Formula; Symmetry; Case; Theory; Remark; Result
Rb2PdF3Cl; #38; (110) face, 3.5 Å thick; r2SCAN; -; surface energy γ 0.19 J m-2
Rb5CuSb2 (rubidium copper antimonide); #166; -; PBEsol; -; E_f -0.32 eV/atom
Hf2B3C; #44; -; mBEEF; doubtful: it includes the strain energy of another functional's geometry; E_f -0.65 eV/atom
Cs2PbCrCl6 (cesium lead chromium chloride); #87; Au on the Pb site, site fraction 1/4; PBEsol; -; "electronic DOS in a window of about ±0.4 eV centered on the Fermi energy 0.157 states/eV per atom; spin polarization near EF 100 %; net μ_spin per cell 15 μB; maximum local spin moment 3.425 μB"